## ZrWS3Se (space group P3m1)
optB88-vdW results
remark: without LO-TO splitting
maximum zone-center phonon frequency (no LO-TO splitting): 366 cm-1